DFT results

- Zn3Ni2Y [P6/mmm], strontium at the yttrium position (Sr(Y)), site fraction 1/6: PBEsol density of states within about 0.4 eV of the Fermi level 0.586 states/eV per atom
- magnesium germanium phosphide [I-42d], selenium at the magnesium position (Se(Mg)), site fraction 1/8: LDA theoretical widest gap near the Fermi level 0.977 eV, theoretical gap between filled and empty levels 0.977 eV; vs experiment: undoped MgGeP2 (sphalerite, F-43m): band gap 2.0 eV
- CoHfSi [Pnma], aluminum at the cobalt position (Al(Co)), 12.5% Al doping: r2SCAN density of states within about 0.4 eV of the Fermi level 0.585 states/eV per atom
- SnGaMgN3 [Cc], neutral vacancy on the nitrogen sublattice (V(N)) (next to 2 Ga, 1 Mg and 1 Sn), 36-atom supercell, elemental reference states: HSE06 (remark: doubtful: it includes the strain energy of another functional's geometry) formation energy 3.1 eV
- Co2IrW, slab cut parallel to the (010) plane, ~9 Å thick ({10-10} of the parent hexagonal lattice), outermost Ir replaced by Rh: HSE06 (remark: doubtful) work function 4.9 eV
- In2BiSb3Te9 [P1]: rVV10 lattice constant a 4.401 Å, lattice constant b 10.49 Å, lattice constant c 11.60 Å
- Fe2Ir3 [R-3m], (10-11) surface, 4.6 Å film: PBEsol+DMFT largest lasting moment of a d shell in the paramagnet 2.615 μB, largest instantaneous moment of a d shell 2.836 μB
- Y4ZnC2Bi [P-6m2], Zr substituting for Y (site 2 of 2), 1 in 16: optB88-vdW (remark: doubtful: it includes the strain energy of another functional's geometry) substitution energy -0.2 eV
- BiScMg2O6 [R3], tin at the bismuth position (Sn(Bi)), site fraction 1/4: HSE06 (remark: doubtful: it includes the strain energy of another functional's geometry) substitution energy -0.1 eV
- HgCd3Se4 [Pmc21]: HSE06 lattice constant a 8.705 Å, lattice constant b 7.537 Å, lattice constant c 7.105 Å, density 6.083 g/cm³, mean distance to the nearest neighbour 2.661 Å, shortest distance between two atoms 2.658 Å
- NbTiSi4(110) slab [C2/m], 10.2 Å thick: HSE06 theoretical band gap 0.0 eV
- Bi2Sb4S4Te5 [Cm]: rVV10 volume 31 Å³/atom
- LaIrSbO [P4/nmm]: SevenNet-0 (machine-learned potential) volume 21 Å³/atom
- Ga3In4As7 [P1], neutral arsenic-on-gallium antisite defect (As(Ga)) (site 2 of 3), supercell size: 28 atoms: PBEsol theoretical gap between filled and empty levels 0.000 eV
- Ga2PSb(010) slab [Cm], 10.2 Å thick: r²SCAN+D3(BJ) surface energy 0.8 J/m2
- ZnCs2P2Se6 [P-1], iodine at the selenium position (I(Se)) (site 1 of 6), site fraction 1/24: N12 (remark: doubtful: it includes the strain energy of another functional's geometry) substitution energy 0.5 eV
- CoMn3(110) slab [Fm-3m], 6.0 Å thick: PET-OMat-S (machine-learned potential) surface energy 2.3 J/m2
- SnIn4Te5(100) slab [I4/mmm], 8.8 Å thick: WC density of states within about 0.2 eV of the Fermi level 0.472 states/eV per atom
- MnZrS3 [P21/m], (001) surface, 14.4 Å film: optB86b-vdW (remark: doubtful: it includes the strain energy of another functional's geometry) surface energy 0.6 J/m2
- N2S3Cl2 [P21], sheet, 3 layers: r²SCAN+D3(BJ) hole mass (harmonic mean over directions) 2.212 m_e
- ilmenite-type VCuO3 [R-3], tantalum at the copper position (Ta(Cu)), site fraction 1/8: PBEsol (remark: doubtful: the cell isn't fully relaxed) net spin moment of the cell 4 μB, largest spin moment on one atom 0.678 μB
- Pb6S2SeTe3 [C2/m], neutral vacancy on the lead sublattice (V(Pb)) (site 2 of 2), 36-atom supercell, elemental reference states: BEEF-vdW (remark: doubtful: it includes the strain energy of another functional's geometry) formation energy 2.0 eV
- InCu4Y [F-43m], aluminum at the indium position (Al(In)), site fraction 1/4: r²SCAN0 theoretical widest gap near the Fermi level 0.566 eV, theoretical gap between filled and empty levels 0.566 eV
- Ir3Fe [P4/mmm], calcium at the iridium position (Ca(Ir)) (site 1 of 2), site fraction 1/24: SevenNet-0 (machine-learned potential) substitution energy 0.8 eV
- Bi2Sb2Se3Te3, neutral Bi-on-Te antisite (3-fold site) in a sheet, 20-atom cell, from the pure elements: PBEsol formation energy 1.1 eV
- VSrP2O8 [C2/m]: LDA+U largest spin moment on one atom 0.988 μB
- protactinium tetrachloride(001) slab [I41/amd], 7.5 Å thick: PET-OMat-S (machine-learned potential) surface energy 0.0 J/m2
- CuRh5(101) slab [P4/mmm], 7.8 Å thick: HSE06 work function 4.6 eV
- ZnIn6SiN8 [P-42m], Sn substituting for Si, 1 in 4: r2SCAN substitution energy 2.9 eV
- AuHf3N [R-3m], carbon at the nitrogen position (C(N)), site fraction 1/7: r2SCAN density of states within about 0.4 eV of the Fermi level 0.492 states/eV per atom
- NiCo2, slab cut parallel to the (001) plane, ~10 Å thick ({100} of the parent cubic lattice): r2SCAN work function 4.5 eV
- Au4Ti [C2/m], palladium at the titanium position (Pd(Ti)), site fraction 1/6: PBEsol substitution energy 1.3 eV